Calculated properties

compound  system  functional  result
[WO2(C3H3O4)2(H2O)] in aqueous solution  distorted octahedral, singlet, ligand bound by 3 carboxyl O, protonated at carboxyl O ×2; ligand, in any protonation state: malonate  ωB97M-V/SMD//B3LYP-D4 with no outer waters  lowest Wiberg bond order from W to the ligand's carboxyl O 0.25; highest Wiberg bond order from W to the ligand's carboxyl O 0.62; lowest Wiberg bond order from W to oxo 1.72; highest Wiberg bond order from W to oxo 1.74; Wiberg bond order from W to water 0.22
aqueous [WO2(C3H3O4)(OH)(H2O)]  distorted octahedral, singlet, ligand bound by 2 carboxyl O, protonated at carboxyl O; ligand, in any protonation state: malonate  ωB97M-V/SMD//B3LYP-D4 with no outer waters  lowest Wiberg bond order from W to the ligand's carboxyl O 0.22; highest Wiberg bond order from W to the ligand's carboxyl O 0.53; lowest Wiberg bond order from W to oxo 1.69; highest Wiberg bond order from W to oxo 1.70; Wiberg bond order from W to hydroxide 0.83; Wiberg bond order from W to water 0.22